Compound, Symmetry, Case, Method, Remark, Result
"Cl-adsorbed Pd(100) (θ = 9.9 Cl/nm², initially adsorbate-free surface)", -, cell area 1.21 nm², r2SCAN+rVV10, its electronic state is in doubt; r2SCAN+rVV10's magnetism here may be an artefact; this method missed its lab check on level shifts, E_vac − EF 6.34 eV; Δφ vs. the unmodified surface 1.21 eV
ScAl, Pm-3m, "freestanding (111) thin film (t = 0.49 nm), 5-layer slab, Al-terminated on both sides", RPBE on rescaled r2SCAN geometries, this method missed its lab check on elements' work functions; partly reconstructed from the ideal cut, electron work function 3.24 eV
rhenium, P6_3/mmc, "unsupported nanowire of diameter 0.97 nm with its axis along [2-1-10], made, 14 atoms per unit cell", PBEsol on rescaled r2SCAN geometries, this method missed its lab check on elements' work functions, electron work function 4.73 eV
W2N, I41/amd, "free-standing 0.78 nm diameter [110] nanowire, 24 atoms per repeat, as W16N8", r²SCAN, "this method missed its lab check on elements' work functions; partly reconstructed from the ideal cut; magnetic here, unlike the bulk, perhaps spuriously", electron work function 4.46 eV
"initially bare W(100), after adsorbing 20.0 F per nm²", -, 0.80 nm² cell, RPBE//r2SCAN+rVV10, "a rebuilt layer, which a real surface needn't reach; r2SCAN+rVV10 missed its lab check on level shifts; r2SCAN+rVV10's magnetism here may be an artefact", E_vac − EF 5.67 eV; Δφ vs. the unmodified surface 1.49 eV
titanium trialuminide, I4/mmm, "unsupported nanowire of diameter 0.47 nm with its axis along [110], made, Al3Ti-type (D022), 6 atoms per axial period, composition Al4Ti2", r²SCAN, "this method missed its lab check on elements' work functions; partly reconstructed from the ideal cut; magnetic here, unlike the bulk, perhaps spuriously; counted from a Fermi level inside its gap", electron work function 4.13 eV
"F-adsorbed Ag(100) (θ = 3.0 F/nm², initially adsorbate-free surface)", -, cell area 1.33 nm², rev-vdW-DF2//r2SCAN+rVV10, r2SCAN+rVV10 missed its lab check on level shifts, E_vac − EF 5.26 eV; Δφ vs. the unmodified surface 0.74 eV
an adlayer of CO on Al/Cu-terminated η2-CuAl(001) (axes b < c < a), -, 1.23 nm² cell, rev-vdW-DF2, "the surface itself rearranges; a forced packing, past saturation", Φ at 13.0 adsorbates per nm² 5.71 eV; mean Bader charge per adsorbate at 13.0 per nm² -0.46 e